DFT results

[PBE] MnP-type NiSi (Pnma), (110) surface, 8.4 Å film: average nearest-neighbor distance ⟨d_NN⟩ = 2.235 angstrom, slab thickness between the outermost nuclei = 7.406 angstrom, shortest interatomic distance = 2.156 angstrom
[r2SCAN] Bi1 I1 Se1 (Pnma), (010) surface, 6.3 Å film: average nearest-neighbor distance ⟨d_NN⟩ = 2.783 angstrom, slab thickness between the outermost nuclei = 4.445 angstrom, shortest interatomic distance = 2.524 angstrom